DFT results

crystal & space group & method & electronic density of states near the Fermi level (within about 0.2 eV) [states/eV per atom] \\
\hline
Ga2PSb & P3m1 & PBEsol & 0.057 \\